DFT results

## lattice diffusion of C in fcc Au
PBEsol results
remark: the same calculation in r2SCAN missed its lab check
migration barrier of the interstitial C: 0.52 eV

## C diffusion in bulk Rh
RPBE+D4 results
remark: the same calculation in r2SCAN missed its lab check
migration barrier of the interstitial C: 1.83 eV

## C diffusion along the coincidence interface of Ru(0001) with Si-terminated 3C-SiC(111), commensurate 4:3 interface supercell, rotated 30°, SiC strained 1.4%/1.4%
RPBE results
remark: the same calculation in r2SCAN missed its lab check; an idealized interface
migration barrier of the interstitial C (along [2-1-10]): 1.24 eV
migration barrier of the interstitial C (along [01-10]): 1.24 eV

## interfacial diffusion of C at the Cu(111)/Ru(0001) coincidence interface, 13:12 lattice match, 16.1° rotation, strains of -2.7% and -2.7% in Ru
RPBE results
remark: the same calculation in r2SCAN missed its lab check; an idealized interface
migration barrier of the interstitial C (along [-101]): 1.01 eV
migration barrier of the interstitial C (along [1-21]): 1.01 eV